Simulation summary

Task: estimate the r2SCAN result for the (100) surface of tetragonal AgCu4 intermetallic (P4/nmm, no. 129) (d_slab = 10.8 Å) (remark: doubtful: this method may have relaxed the cell to another structure than the given one).
Answer: E_surf 1.5 J m-2

Task: estimate the rev-vdW-DF2 result for the (101) surface of TaPd5Al4 (P4/mmm) (11.6 Å film) (remark: doubtful: it includes the strain energy of another functional's geometry).
Answer: E_surf 2.0 J m-2

Task: estimate the LDA result for a (110)-oriented thortveitite-type Mn2As2O7 surface (d_slab = 10.4 Å) (remark: not the ground state).
Answer: E_surf 0.6 J m-2

Task: estimate the PET-OMAD-S (machine-learned potential) result for the (110) surface of Ta5Pd (P4/mmm) (7.0 Å film).
Answer: E_surf 2.5 J m-2